First-principles data

compound	symmetry	system	theory	remark	electron affinity [eV]
CaK2Br4	-	(100) film, about 12 Å thick (on the ordered crystal's own axes)	LDA	-	2.19
Zn2BeTe3(100) surface	Imm2, orthorhombic	10.4 Å film	MS0	-	3.20
SnPb2S2Te(10-10) surface	P-3m1, trigonal	14.8 Å film	PBEsol	-	4.12
InGaSTe	P-3m1	sheet, 2 layers	LDA	-	4.83
TiCaF6(100) surface	C2/m, monoclinic	12.3 Å film	r2SCAN	-	4.57
TiMgLi2O4(100) surface	I-4m2, tetragonal	6.0 Å film	HSEsol	-	3.08
GaAuSe2(010) surface	Pna21, orthorhombic	8.5 Å film	r2SCAN	-	3.66
AlPSiS	-	sheet	HSE12s	doubtful	4.24